gamma-Sr₂GeSe₄, Hᵢ, in the growth limit that most favours this defect by r2SCAN+rVV10 with HSE06 band edges → energy of formation for net charge +1 with the electron chemical potential at the VBM 0.10 eV, energy of formation for net charge -1 with the electron chemical potential at the VBM 3.93 eV
Mo₂C [P-31m, #162], dilute Se dopant by DFT (r2SCAN) (remark: it replaces C; with a chemical potential of -0.34 eV for the replaced atom) → dissolution energy from the elemental solute 3.14 eV